Simulation summary

InP (indium(III) phosphide), Be-S pair (Be_In–S_P), trigonal C_3v center, charge q = 0 by RPBE at r²SCAN's lattice → mean Be–P distance over 3 neighbors of the defect Be atom in a 64-site cell with one k-point 2.232 Å